Computed values

Q: What does LDA give for Pca2_1 Hf0.5Zr0.5O2:(Al,Si) with 6.25% Al and 3.12% Si on the cation sublattice and 1.56% charge-compensating V_O on the O sublattice (mechanically free, single Zr15Hf14Al2SiO63 SQS, monodomain, long axis as 1, polarization as 3, sign of P taken from the fluorite reference) (remark: not checked against measurements)?
A: The elastic constant C11 is 338 GPa, the elastic constant C22 is 397 GPa, the elastic constant C33 is 410 GPa, the elastic constant C23 is 145 GPa, the elastic constant C13 is 118 GPa and the elastic constant C12 is 138 GPa.